First-principles data

Ba4OTe3 (#221); HSE (remark: doubtful: it includes the strain energy of another functional's geometry); formation energy: -1.86 eV/atom
xenon(II) fluoride (#139), at 6 GPa; vdW-DF3-opt1; calculated smallest direct gap: 1.840 eV
Mo4AlGeC2 (P-6m2); PET-MAD-S 1.6 (machine-learned potential); formation energy: -0.14 eV/atom
In4GaP3As2 (R3m), +3% uniaxial strain along [11-20]; GGA-PBEsol; energy relative to the unstrained cell: 5.566 meV/atom; uniaxial stress, positive in tension: 2.323 GPa
PbTi3 (#63); GGA-PBEsol; density of states within about 0.2 eV of the Fermi level: 1.051 states/eV per atom
Al2NiRuTi2 (#187); OFR2; density of states within about 0.2 eV of the Fermi level: 0.737 states/eV per atom
AgAuCs2Te2 (#187), -1% uniaxial strain parallel to [0001]; HSE; volume: 37.1 Å³/atom
Hf2RhZr (#123), -0.8% uniaxial strain parallel to [110]; GGA-PBEsol (remark: without LO-TO splitting); highest zone-center phonon: 189 cm-1
CdHg3SeTe3 (#160); PET-MAD-S 1.6 (machine-learned potential); bulk modulus: 40 GPa
Ag2AlGaO4 (#82); GGA-PBEsol (remark: without LO-TO splitting); highest zone-center phonon: 755 cm-1
Ga3AlN2As2 (P3m1); r²SCAN; volume: 16.4 Å³/atom
chalcopyrite copper aluminum sulfide; r²SCAN; lattice constant a: 5.295 Å; lattice constant c: 10.48 Å; density: 3.497 g/cm³; mean distance to the nearest neighbour: 2.274 Å; shortest distance from Cu to its first shell of neighbours: 2.306 Å; longest distance from Cu to its first shell of neighbours: 2.306 Å [expt.: a = 5.334, c = 10.444 Å (chalcopyrite), density 3.45 g/cm³]